Computed values

Formula & Space group & Case & Theory & Volume [Å³ per atom] \\
\hline
La2VMoN4 & P-6m2 & - & PBE & 13 \\
Li$_2$TaNbS$_6$ & R3 & - & SevenNet-l3i5 (machine-learned potential) & 19 \\
ordered In$_{0.75}$Ga$_{0.25}$P & Pmmm & - & PBEsol & 20 \\
CuRh2Se4 & Fd-3m & -0.8% biaxial strain in the (001) plane & PBEsol & 19 \\
GeSi2O6 & C2 & - & PET-OMAD-S (machine-learned potential) & 13 \\
Fe$_7$Co & Im-3m & -1% biaxial strain in the (001) plane & EAM (force field) & 12 \\
ZrWN$_2$ & P-6 & -2% biaxial strain in the (0001) plane & r²SCAN & 11 \\
TaTiRu2Co2 & Imm2 & -4.5% biaxial strain in the (010) plane & SevenNet-l3i5 (machine-learned potential) & 13 \\